When AgCuCo₂F₈ [#65] is calculated with DFT-HSE06, the calculated direct gap E_g^dir is 0.41 eV.
When C18H18N2O [P-1] is calculated with DFT-HSE06, the calculated direct gap E_g^dir is 3.37 eV and the bandgap calculated with spin–orbit coupling (SOC) is 3.37 eV.
When Cu₃SbS₃ [#14] is calculated with DFT-HSE06, the calculated direct gap E_g^dir is 1.88 eV, the bandgap calculated with spin–orbit coupling (SOC) is 1.74 eV and the calculated lowest direct bandgap including spin-orbit interaction is 1.83 eV. In the lab, Cu3SbS3 (I-43m) shows a band gap of 1.0 eV (approximate). In the lab, Cu3SbS3 (phase not stated) shows a band gap of 1.83 eV (approximate value).
We ran r2SCAN+rVV10 on K₂TiSnCl₈ [#10] and found that its calculated direct gap E_g^dir is 0.73 eV and its bandgap calculated with spin–orbit coupling (SOC) is 0.70 eV.
When Na2BaBr4 [Cmcm] is calculated with DFT-HSE06, the calculated direct gap E_g^dir is 5.46 eV, the bandgap calculated with spin–orbit coupling (SOC) is 5.12 eV and the calculated lowest direct bandgap including spin-orbit interaction is 5.35 eV.
We ran DFT-HSE06 on CoInTiTe₃ [#11] and found that its calculated direct gap E_g^dir is 0.39 eV and its bandgap calculated with spin–orbit coupling (SOC) is 0.26 eV.
We ran r2SCAN+U on messelite (Ca₂Fe(PO₄)₂·2H₂O) and found that its calculated direct gap E_g^dir is 3.57 eV.
When LiNbIrIn [#216] is calculated with DFT-r2SCAN, the calculated direct gap E_g^dir is 1.30 eV and the bandgap calculated with spin–orbit coupling (SOC) is 0.69 eV.
We ran DFT-HSE06 on Ba₃NdRu₂O₉ [#176] (remark: 4f levels left out) and found that its calculated direct gap E_g^dir is 1.61 eV.
We ran DFT-HSE06 on N₂O [#62] and found that its calculated direct gap E_g^dir is 7.65 eV and its bandgap calculated with spin–orbit coupling (SOC) is 7.53 eV.
When Ag₂V₃TeS₆ [#38] is calculated with DFT-HSE06, the calculated direct gap E_g^dir is 0.66 eV.
We ran DFT-HSE06 on HfSeS [#12] and found that its calculated direct gap E_g^dir is 1.38 eV, its bandgap calculated with spin–orbit coupling (SOC) is 1.11 eV and its calculated lowest direct bandgap including spin-orbit interaction is 1.28 eV.
We ran DFT-HSE06 on CaHCl₂ [#12] and found that its calculated direct gap E_g^dir is 7.31 eV and its bandgap calculated with spin–orbit coupling (SOC) is 7.13 eV.
We ran r2SCAN+U on AlVW₂O₈ [#13] and found that its calculated direct gap E_g^dir is 1.29 eV and its bandgap calculated with spin–orbit coupling (SOC) is 1.29 eV.
We ran DFT-HSE06 on Zn₂SiO₄ phase II and found that its calculated direct gap E_g^dir is 4.81 eV and its bandgap calculated with spin–orbit coupling (SOC) is 4.74 eV. In the lab, Zn2SiO4 (willemite, R-3) shows a band gap of 5.4 eV.
We ran DFT-HSE06 on ordered KMg₀.₅Cd₀.₅As [#115] and found that its calculated direct gap E_g^dir is 1.33 eV and its bandgap calculated with spin–orbit coupling (SOC) is 1.21 eV.